1. Be-doped GaP (F-43m, 7.7×10²⁰ cm⁻³, 3.12% of Ga sites substituted), neutral dopants in a periodic supercell, undoped r2SCAN lattice parameters, without SOC: TASK on r2SCAN geometries (remark: the same calculation in HSE06 missed its lab check) computed change in the gap between the host-like VBM and CBM on doping -0.006 eV
2. 4H-carborundum, Au_i, 4H polytype, charge +2, spin 1/2, about Cs symmetry, nucleus: Si with 4 C at 1.84 to 1.89 Å, 1.84 Å from the atom with the most spin, mean of 2 alike: r2SCAN on HSE06 geometries Voronoi atomic spin population ρ 0.005 electrons
3. t-HfO2 (space group P42/nmc) with 3.12% of the anion sites occupied by S, Hf32O62S2 supercell, cell shape and volume relaxed to zero stress: r2SCAN+rVV10 (remark: not checked against measurements; the tetragonal cell is distorted, and is tetragonal only on average) one third of the trace of the optical dielectric tensor 4.90
4. NiCp(NO) adsorbed on Si-terminated NiSi2(111) precovered with 5.2 I per nm², surface cell area 1.15 nm²: rev-vdW-DF2 (remark: this method missed its lab check on clean surfaces; an adsorbed state may be short-lived) adsorption energy (negative values indicate binding) -0.73 eV
5. (101) surface of α-cristobalite SiO2 with NH2 at a coverage of 4.9 nm⁻², surface N atom (bonded to 2 H, and to O of the adsorbate; donating an H bond to N; 0.7 Å above the adsorbate-free surface's top heavy atom) beside reacted O3 (split into H2NO (with NH2 from the slab, with no bond to the surface) and O2 (on Si)), at a coverage of 0.61/nm²: r2SCAN ΔSCF on r2SCAN+rVV10 geometries (remark: its lab check passed, but had no case like this; one of several forms of this termination; the surface is metastable, as it has a lower form; other products may be lower) binding energy E_b of the nitrogen 1s level with respect to the vacuum level of the surface without adsorbates (calibrated to one measured line) 405.06 eV
6. shorted capacitor of wurtzite Al0.67Sc0.33N (0001) on Pt(111) and under Zr-ended ZrN(111), 8 cation planes thick, ordered alloy with zigzag chains of the rarer cation, fcc Pt and rock-salt ZrN strained to fit the film, abrupt single-domain model, polarized toward the top interface, planes counted from the interface that the polarization points away from: r2SCAN+rVV10 (remark: not checked against measurements) layer-projected DOS at the Fermi energy, cation layer 1 0.022 per eV per cation, layer-projected DOS at the Fermi energy, cation layer 2 0.0049 per eV per cation, layer-projected DOS at the Fermi energy, cation layer 3 0.00048 per eV per cation, layer-projected DOS at the Fermi energy, cation layer 4 0.00013 per eV per cation, layer-projected DOS at the Fermi energy, cation layer 5 6.5e-05 per eV per cation, layer-projected DOS at the Fermi energy, cation layer 6 0.00035 per eV per cation
7. In2O3 (amorphous), O atom (neighbours In at 2.08 Å (which has 5 O), In at 2.12 Å (3 O), In at 2.15 Å (6 O); 2.79 Å from the defect) at an O vacancy (charge 0; the missing O was bonded to 3 In; nearest metals In at 1.8 Å, In at 2.0 Å, In at 2.6 Å, In at 3.5 Å and In at 3.8 Å): HSE06 ΔSCF on r2SCAN geometries (remark: not checked against measurements; a learned potential made the glass; the structure isn't a minimum in HSE06) ΔBE(O 1s) relative to the O mean in the defect-free film -0.34 eV
8. bond scission in Mo(C6H6)2* to give Mo(C6H6)* and C6H6* on Mo(321) with a pre-existing CO adlayer of density 6.6 nm⁻², surface cell area 1.67 nm²: r2SCAN+rVV10//rev-vdW-DF2 (remark: the same calculation in rev-vdW-DF2 missed its lab check on clean surfaces' barriers; a bond is so stretched that an adsorbate may be little more than its pieces; the saddle has no imaginary mode on a rigid slab; a lower path may have been missed) forward barrier E_a,fwd, referenced to the adsorbed reactant 0.60 eV
9. indium monophosphide, nearest-neighbor H_i–Mg_In pair, charge 0, C3v symmetry, local vibrational mode: the 8th highest of 8, 2-fold degenerate, in a phonon gap: r2SCAN meta-GGA (remark: the cell may be too small) squared amplitude of the normalized mass-weighted eigenvector on a nearby In atom (3rd largest value among 6 such atoms) 0.06, fraction of the mode's kinetic energy on a nearby In atom (4th largest contribution among 6 such atoms) 0.05, fraction of the mode's kinetic energy on a nearby In atom (5th largest contribution among 6 such atoms) 0.04, fraction of the mode's kinetic energy on a nearby In atom (6th largest contribution among 6 such atoms) 0.04, kinetic energy distribution (KED) fraction for the H atom in the defect 0.02
10. In-Ga-Zn oxide (amorphous, 2:3:1 metal atomic ratio), In atom (bonded to 6 O; 3.41 Å from the defect) at interstitial H (charge +1; as a hydroxyl; nearest metals Ga at 2.4 Å, Ga at 2.5 Å, Ga at 2.9 Å, Ga at 2.9 Å and In at 3.4 Å): LAK on r2SCAN geometries (remark: such values missed their lab check, which had only other elements; a learned potential made the glass) ¹¹⁵In nuclear quadrupole coupling constant (C_Q) 149 MHz
11. bare Ag(111) following hydrogen adsorption, 6.9 × 10¹⁴ cm⁻² H added, 0.86 nm² surface cell: r2SCAN+rVV10 average net charge from Bader analysis per added H atom in the fcc hollow position, coordinated by 3 Ag -0.23 e, average H-Ag bond length for added H at an fcc hollow site bonded to 3 Ag 1.902 Å
12. In-Ga-Zn oxide (amorphous, 1:1:2 metal atomic ratio), metal with a share of the trapped electrons at interstitial H (charge -1; with two electrons trapped on metals): r2SCAN ΔSCF (remark: not checked against measurements; a learned potential made the glass; some sites may ionize in a larger cell; most sites include a lasting rearrangement of the glass; most sites are probably less stable than at charge +1) Zn 2p XPS BE shift variability between sites where the probed atom is Zn (1 SD, n = 11) 0.28 eV
13. CO on non-crystalline Si3N4 with surface densities of 4.3 F and 4.3 NH per nm², adsorbed as the whole molecule, 0.86 per square nanometre: RPBE-D3//r2SCAN+rVV10 (remark: not checked against measurements; one small patch, and a learned potential made the glass; the surface is metastable, as it has a lower form; at best metastable, as a reacted form is lower in r2SCAN+rVV10) E_ads (negative for stable adsorption) -0.25 eV
14. Si-N cleavage reaction in silicon nitride wet etching by aqueous H2F3⁻ (model cluster Si(NHSiH3)F2-NHSiH3), associative attack at 1 molar etchant, with 3 more water molecules included explicitly: ωB97M-V/SMD//B3LYP-D4 (remark: this method missed its lab check; rough, as its top isn't a saddle; ωB97M-V's Si-N barriers are far below those from measured etch rates) activation free energy at 25 °C (largest rise from the reactants or any earlier minimum) 54.4 kJ mol⁻¹, log10 of the pseudo-first-order Eyring rate constant per bond in s⁻¹ at 25 °C and 1 mol/L etchant 3.3
15. bare, unpassivated (-111) surface of the monoclinic polymorph of HfO2, F atom (bonded to Hf of the surface) of reacted SF4 (split into F3S (on Hf and O) and F (on Hf)), at a coverage of 0.76/nm²: PBEsol ΔSCF on r2SCAN+rVV10 geometries (remark: not checked against measurements; other products may be lower) core-level F 1s binding-energy shift relative to F bonded to S in gaseous SF4, a mean over 4 such atoms -4.52 eV
16. aluminum(III) oxide (No. 167), cleavage fracture on (10-14) planes, corundum-type structure, a cut that shares one atomic plane's atoms between the two sides, with O outermost on both sides: r2SCAN meta-GGA (remark: not checked against measurements; this cut was chosen for its relaxed work, and a flat one may break fewer bonds) ideal work of separation W_sep to create two unrelaxed surfaces 6.86 J/m², peak tensile stress in unrelaxed cleavage 46.4 GPa, crack opening at the maximum of the traction–separation curve 0.49 Å, ideal work of separation per severed bond (no relaxation) 1.78 eV
17. M-phase (P21/c) ZrO2 (001) film with 6 layers of metal ions and vacuum on both sides, p(2×1), clean surfaces, 1 Sn on Zr sites per 54 Å², dopants in the top cation layer: r2SCAN+rVV10 (remark: not checked against measurements; the k-mesh can miss a band edge) ionization energy (IE) on the side nearer the dopant atoms 8.30 eV, ionization energy at the surface far from the dopants 8.03 eV, χ (dopant-side surface) 4.63 eV, far-side electron affinity 4.36 eV, computed E_g (counting any surface states) 3.67 eV
18. gaseous Al(tBu)3, name: tris(tert-butyl)aluminium: binary-encounter-Bethe (BEB) theory on G0W0 levels//ωB97X-D3(BJ) (remark: this method missed its lab check) total electron-impact ionization cross section at the peak 39.9 Å²
19. InAl7N8 (No. 8), vanadium replacing indium, chemically ordered alloy: DD-RSH-CAM (remark: this method missed its lab check) most positive stable charge state 2 e, lowest stable charge state 0.00 e
20. hexagonal La2O3 (P-3m1), vanadium (V, which isn't a vacancy) on La's site, net spin 2 μB at charge 0 and 3 μB at charge -1: r2SCAN meta-GGA (remark: from an extrapolated curve; such values missed their lab check) E_rel (q = -1, from the q = 0 geometry) 1.20 eV
21. La-doped polar orthorhombic HfO2 (Pca2₁) with La on 6.25% of cation sites and charge-compensating vacancies on 1.56% of O sites, ε = -1% (biaxial), (111) film, Hf30La2O63 SQS supercell, uniform P reversal, oxygen moving across the cation planes via a Pbcm structure: GGA-PBEsol (remark: not checked against measurements) polarization reversal barrier 148.6 meV per formula unit, total energy change on polarization reversal with the dopant configuration frozen 8.3 meV per formula unit, switched charge density along c divided by two (P_s) 65.6 μC/cm²
22. indium gallium zinc oxide (No. 10), nearest-neighbor Zn_Ga–Li_Zn pair, Ga and Zn ordered in rows, charge -1, spin 1/2, about C1 symmetry, nucleus: Ga with 4 O at 1.83 to 1.88 Å, 2.65 Å from the atom with the most spin: r2SCAN on HSE06 geometries ⁶⁹Ga nuclear quadrupole coupling eQV_zz/h 12.3 MHz, Voronoi atomic spin population ρ -0.004 electrons
23. tantalum(III) nitride (No. 187), calcium diffusion via vacancies, Ta-site species + V_Ta pair, chemical-potential range cut off by elemental precipitation or spontaneous vacancies, stability against other compounds not imposed: optB86b-vdW on r2SCAN geometries (remark: the same calculation in r2SCAN missed its lab check; a structure wasn't relaxed in its final electronic state; diffusion in real samples may be far faster) Q with thermal equilibrium vacancies (Ta-rich limit) 6.61 eV, Q with thermal equilibrium vacancies (N-rich limit) 3.94 eV
24. Cl-doped 2H-WSe2 (P63/mmc) with 1.56% of Se sites substituted (5.0×10²⁰ cm⁻³), layered bulk, neutral dopants in a periodic supercell, undoped r2SCAN+rVV10 lattice parameters, without SOC: LAK on r2SCAN+rVV10 geometries (remark: not checked against measurements) doping-induced shift of the lowest sublevel of the split conduction band edge (majority spin) -0.104 eV, spectral weight of the lowest sublevel of the split conduction band edge (majority spin) 48 %, energy shift upon doping of the second-lowest majority-spin level of the split conduction band minimum -0.034 eV, percentage spectral weight of the second-lowest split CBM level, majority-spin channel 41 %
25. gas-phase conversion of W(NH2)Br4 to W(NH2)2Br3 via protonolysis by NH3 with release of HBr: ωB97M-V//ωB97X-D3(BJ) (remark: this method missed its lab check on transition metals' reaction enthalpies; strong spin-orbit coupling is left out) enthalpy of reaction at 298 K 9.1 kJ mol⁻¹, ΔG_r at 1 bar and 100 °C 11.9 kJ mol⁻¹, ΔG_r at 1 bar and 200 °C 12.0 kJ mol⁻¹, ΔG_r at 1 bar and 300 °C 12.0 kJ mol⁻¹, ΔG_r at 1 bar and 400 °C 11.7 kJ mol⁻¹
26. In-Ga-Zn oxide (amorphous, 1:4:1 metal atomic ratio), O atom (bonded to 1 In, 1 Ga and 1 Zn; 3.14 Å from the defect) at interstitial H (charge -1; as a hydroxyl; nearest metals Zn at 2.3 Å, Ga at 2.3 Å, In at 2.5 Å, Ga at 2.8 Å and Ga at 3.0 Å): HSE06 on r2SCAN geometries (remark: such values missed their lab check; a learned potential made the glass; metals trap two of the electrons, and in HSE06 such forms are almost never as stable as charge +1; the sign means little, as η is near 1) oxygen-17 quadrupolar coupling C_Q -4.40 MHz
27. antipolar Pbca ZrO2 co-doped with 3.12% V on the cation sublattice and 1.56% N on the anion sublattice, no applied stress, one SQS realization with cell contents Zr31VO63N: HSE06 on r2SCAN+rVV10 geometries (remark: not checked against measurements) HOMO energy relative to the polar Pca2_1 phase, anion-aligned -0.07 eV, anion-aligned conduction band edge, with the polar Pca21 phase's conduction band edge as zero 0.00 eV
28. gaseous PMe2(OiPr), name: isopropoxydimethylphosphine: binary-encounter-Bethe (BEB) theory on Hartree-Fock orbitals with an ωB97M-V threshold (remark: not checked against measurements) total electron impact ionisation cross-section at 10 eV 0.357 Å², total electron impact ionisation cross-section at 12 eV 0.858 Å², total electron impact ionisation cross-section at 15 eV 2.11 Å², total electron impact ionisation cross-section at 20 eV 6.04 Å², total electron impact ionisation cross-section at 30 eV 12.1 Å², total electron impact ionisation cross-section at 50 eV 17.2 Å²
29. initially bare W(100), after adsorbing 15.0 F per nm², removal of one surface atom as WF6(g), 0.80 nm² cell: r2SCAN+rVV10 (remark: not checked against measurements; an upper bound; r2SCAN+rVV10's magnetism here may be an artefact) E_rem, lowest value among the sites found, any ligands sourced from the surface 5.79 eV
30. the reaction Rh(C2H4)2(acac)* → Rh(C2H4)2* + acac* on Rh(111) precovered with 10.2 H per nm², 1.57 nm² cell, acac: acetylacetonate: harmonic transition-state theory on r2SCAN+rVV10//rev-vdW-DF2 (remark: the same calculation in rev-vdW-DF2 missed its lab check on clean surfaces' barriers; the slab's lower magnetic state isn't used; may be too fast, as any rise to the separated fragments isn't counted) decadic logarithm of the forward rate coefficient in s⁻¹ at 200 °C 7.7, decadic logarithm of the forward rate coefficient in s⁻¹ at 300 °C 8.8, decadic logarithm of the forward rate coefficient in s⁻¹ at 400 °C 9.5
31. cubic diamond (carbon), nearest-neighbor N_C–Be_C pair, charge 0, spin 1/2, about Cs symmetry, nucleus: C with 4 C at 1.53 to 1.55 Å, 4.01 Å from the atom with the most spin, mean of 2 alike: HSE06 hybrid DFT ¹³C hyperfine A-tensor eigenvalue closest to zero 3.92 MHz, ¹³C hyperfine principal value A_2 (intermediate in magnitude) 4.07 MHz, largest-magnitude principal value of the ¹³C hyperfine tensor 14.0 MHz, core-polarization correction to the ¹³C Fermi-contact hyperfine coupling -3.06 MHz
32. SiH3(NMe2) adsorbed on fluorinated rutile SnO2(110), with 4.7 terminal F and 4.7 bridging F per nm², adsorbed as the whole molecule, 0.78 per square nanometre: r2SCAN+rVV10 (remark: not checked against measurements; the gap nearly closes, so it's sensitive to the cell and method; depends on the slab's thickness; at best metastable, as a reacted form is lower in r2SCAN+rVV10) E_ads (negative for stable adsorption) -0.97 eV